| formula | case | theory | remark | segregation energy at the most stable site, relative to a substitutional site in bulk Ru (negative = favorable segregation) [eV] |
|---|---|---|---|---|
| Nb segregating to the (21-31) twin boundary of hexagonal close-packed Ru | one segregated atom for every 0.93 nm² of boundary | RPBE | the same calculation in r2SCAN missed its lab check | -0.64 |